Calculated properties

When zinc silicon nitride (ZnSiN<sub>2</sub>) (R-3m) is calculated with PET-OMAD-S+D3(BJ) (machine-learned potential), the energy of formation is -0.64 eV per atom.

We ran PBE+D4 on InGa3Se2S2 (P3m1) and found that its energy of formation is -0.58 eV per atom.

We ran PBEsol on RuNiAl<sub>2</sub> (P4/mmm) (remark: doubtful: it includes the strain energy of another functional's geometry) and found that its energy of formation is -0.67 eV per atom.

When AuSn<sub>3</sub> (Fm-3m) is calculated with PET-OMAD-S (machine-learned potential), the energy of formation is 0.03 eV per atom.